Simulation summary

| compound | case | method | remark | result |
|---|---|---|---|---|
| bare TiN(100) | surface Ti atom (bonded to 5 N, and to As of the adsorbate; 0.1 Å below the adsorbate-free surface's top heavy atom) beside intact adsorbed AsH3, coverage 0.86 per nm² | r2SCAN ΔSCF on r2SCAN+rVV10 geometries | its lab check passed, but had no case like this | ΔBE(Ti 2p3/2) vs. the substrate peak 0.03 eV; Ti 2p3/2 initial-state shift vs. the substrate line 0.09 eV; core-hole screening contribution to the Ti 2p3/2 BE shift relative to the substrate signal -0.06 eV |
| bare C54-TiSi2(001) | surface Ti atom (bonded to 8 Si, and to Cl and Al of the adsorbate; 0.1 Å above the adsorbate-free surface's top heavy atom) beside intact adsorbed AlCl3, coverage 0.64 per nm² | PBEsol ΔSCF on r2SCAN+rVV10 geometries | its lab check passed, but had no case like this; the thin slab distorts; the surface is metastable, as it has a lower form; at best metastable, as a reacted form is lower; a bond of the surface opens | ΔBE(Ti 2p3/2) vs. the substrate peak 0.77 eV |